First-principles data

1. hexagonal cesium vanadium trichloride (P6_3/mmc): r2SCAN+U+rVV10 phonon cutoff frequency 323 1/cm, ωLO,max at Γ 321 1/cm, arithmetic mean of the phonon frequencies 157 1/cm, first-moment Debye temperature 302 K, largest frequency gap in the phonon band structure 0 1/cm, vibrational energy at 0 K 29.3 meV atom⁻¹
2. rhombohedral GaSiTe (R-3m), CB electrons: HSE06 + SOC 900 K Seebeck coefficient when doped to 1e+18 carriers per cubic centimeter -642 uV/K, 900 K Seebeck coefficient when doped to 1e+19 carriers per cubic centimeter -453 uV/K, 900 K Seebeck coefficient when doped to 1e+20 carriers per cubic centimeter -264 uV/K, 900 K Seebeck coefficient when doped to 1e+21 carriers per cubic centimeter -121 uV/K
3. BaAg2SiTe3S (Cm): r2SCAN + SOC (remark: The undoped crystal's own electrons and holes change the coefficient by 10 μV/K or more up to 10¹⁸ per cm³ at 900 K, and the second set's often at heavier doping and lower temperature too. Those values hang on the gap, and on giving electrons and holes the same relaxation time. r2SCAN usually makes a gap too narrow. HSE06 gives these bands a gap of 1.28 eV) S_undoped(600 K) -6 uV/K, S_undoped(900 K) -32 uV/K
4. rhombohedral calcium hafnate (R-3c), hole transport: HSE06 + SOC (S²σ/τ)_max at room temperature 14 ×10¹⁰ W/(m K² s), (S²σ/τ)_max at T = 600 K 35 ×10¹⁰ W/(m K² s), (S²σ/τ)_max at T = 900 K 50 ×10¹⁰ W/(m K² s)
5. Mg2VO3 (P-3m1), Mg 2p3/2 core level: r2SCAN+U binding energy with respect to the top of the valence band 51.99 eV
6. cubic As4Ba4Si (P-43n): r2SCAN+rVV10 averaged Ba self-IFC 59 N/m, averaged Si self-IFC 167 N/m, averaged As self-IFC 85 N/m
7. CuAu-I ordered As2GaIn: r2SCAN + SOC (remark: The undoped crystal's own electrons and holes change the coefficient by 10 μV/K or more up to 10¹⁸ per cm³ at 600 K and up to 10¹⁹ at 900 K, and the second set's often at heavier doping and lower temperature too. Those values, of which some even have their sign reversed, hang on the gap, and on giving electrons and holes the same relaxation time. r2SCAN usually makes a gap too narrow. HSE06 gives these bands a gap of 0.59 eV) Sa (undoped, 300 K) -384 uV/K, Sa (undoped, 600 K) -198 uV/K, Sa (undoped, 900 K) -136 uV/K, Seebeck coefficient along c at zero doping and T = 300 K -404 uV/K, Seebeck coefficient along c at zero doping and T = 600 K -199 uV/K, Seebeck coefficient along c at zero doping and T = 900 K -134 uV/K
8. orthorhombic BCr3O6 (Pnma): r2SCAN+U phonon free energy Fph(50 K) 92 meV atom⁻¹, phonon free energy Fph(100 K) 92 meV atom⁻¹, phonon free energy Fph(200 K) 88 meV atom⁻¹, phonon free energy Fph(298 K) 79 meV atom⁻¹, phonon free energy Fph(600 K) 19 meV atom⁻¹, phonon free energy Fph(1000 K) -111 meV atom⁻¹